Calculated properties

An atomically thin sheet of cobalt iodide (CoI3) (space group R-3, rhombohedral) (1 monolayer) was studied in r²SCAN+rVV10, where its harmonic mean of the directional hole effective masses equals 0.723 m0.

Within r2SCAN, lead aluminum zirconium oxide (PbAl2ZrO6) (space group P-3m1, trigonal) is found to have a harmonic mean of the directional hole effective masses of 1.517 m0.